Simulation summary

non-crystalline InGaZnO$_4$, O atom (of a hydroxyl; neighbours Zn at 1.99 Å (which has 4 O), Zn at 2.04 Å (6 O), In at 2.15 Å (6 O); H at 1.007 Å; 1.01 Å from the defect) at interstitial H (charge +1; as a hydroxyl; nearest metals Zn at 2.3 Å, Zn at 2.3 Å, Zn at 2.6 Å, Zn at 2.6 Å and In at 2.8 Å), 1 eV line broadening, absolute energy scale set by the measured peak of ZnO | r2SCAN with half a core hole (remark: such values missed their lab check; a learned potential made the glass) | X-ray absorption onset E$_{onset}$ at the O K edge (0.25 Mb criterion) 533.36 eV | E$_{centroid}$ (O K-edge XAS, 528–548 eV) 540.71 eV | photon energy of the 1st of 4 absorption maxima at the oxygen K edge 535.1 eV | photon energy of O K-edge absorption peak 2 of 4 537.6 eV | energy position of peak 3 of 4 in the O K-edge absorption spectrum 541.9 eV | O K-edge NEXAFS peak position (4th of 4) 546.8 eV
Si(100)-(2×1), with one NH2 and one H on each dimer, and every NH2 on the same side of the row, band of the scissor of NH2 bonded to Si (4 modes per cell) at the reacting site before the step N-H* + HfCl4 → N-HfCl3* + HCl, 1.2 nm² cell | DFT-PBEsol (remark: not checked against measurements) | absolute IR intensity A per cell (E-field perpendicular to the surface) 43 km/mol